Simulation summary

## AlCl3 adsorbed on α-quartz SiO2(10-10) with 7.6 vicinal silanols per nm², associative (non-dissociative) adsorption at 0.76 nm⁻²
r2SCAN+rVV10 results
substrate deformation energy E_def,sub: 0.57 eV
distortion energy of the adsorbate, E_dist,ads: 0.45 eV
adsorbate-slab interaction energy, excluding deformation energies: -2.81 eV
nonlocal dispersion contribution to the adsorption energy: -0.31 eV
zero-point energy change upon adsorption (ΔZPE): 0.03 eV
maximum harmonic frequency of the adsorbate: 558 cm-1

## benzotriazole adsorbed on Si(100)-(2×1), with one H on each dimer atom, associative (non-dissociative) adsorption at 0.85 nm⁻²
r2SCAN+rVV10 results
substrate deformation energy E_def,sub: 0.01 eV
distortion energy of the adsorbate, E_dist,ads: 0.00 eV
adsorbate-slab interaction energy, excluding deformation energies: -0.39 eV
nonlocal dispersion contribution to the adsorption energy: -0.28 eV